Formula; Case; Theory; Remark; Result
fluorine-terminated silicon (100) in the 2×1 reconstruction (one F at each end of every dimer); one impact of a neutral 75 eV Ar atom, perpendicular impact 0.1 Å from the topmost atom (F), trajectory 0.11 Å from F at +1.5 Å relative to the top and 0.60 Å from Si at the top, substrate T = 0 K, depth referenced to the highest host atom, negative values above it; r2SCAN molecular dynamics; one trajectory, not a mean; "kinetic energy of the impinging particle at a simulation time of 29.7 fs 2.95 eV; kinetic energy of the impinging particle at a simulation time of 46.6 fs 2.43 eV; kinetic energy of the impinging particle at a simulation time of 103.6 fs 0.47 eV; kinetic energy of the impinging particle at a simulation time of 214.6 fs 0.43 eV; kinetic energy of the impinging particle at a simulation time of 337.6 fs 0.63 eV; kinetic energy of the impinging particle at a simulation time of 409.6 fs 0.61 eV"
aminated monoclinic HfO2(001), with 3.8 bridging NH2 and 3.8 bridging OH per nm², after adding 3.8 HF per nm²; one impact of a neutral 50 eV Ar atom, 0° off-normal, 0 K slab, initial line of flight 0.12 Å from F (0.3 Å above z = 0) and 1.94 Å from Hf (0.8 Å below), depth z positive into the slab from the outermost host atom; r2SCAN molecular dynamics; "the total energy wasn't well conserved; one trajectory, not a mean"; "kinetic energy of the impinging particle at a simulation time of 30 fs 3.44 eV; kinetic energy of the impinging particle at a simulation time of 61.1 fs 0.55 eV; kinetic energy of the impinging particle at a simulation time of 97.1 fs 4.23 eV; kinetic energy of the impinging particle at a simulation time of 110.6 fs 4.34 eV; kinetic energy of the impinging particle at a simulation time of 124.1 fs 4.34 eV; kinetic energy of the impinging particle at a simulation time of 151.1 fs 4.32 eV"